a-InGaZnO4 model prepared by cooling at 270 K/ps, O atom (bonded to 2 In, 1 Ga and 1 Zn at 1.85 to 2.47 Å), defect-free, melt-quenched sample 3 / r2SCAN with semicore states (remark: such values missed their lab check; a learned potential made the glass; the sign means little, as η is near 1) / quadrupole coupling C_Q of ¹⁷O -3.51 MHz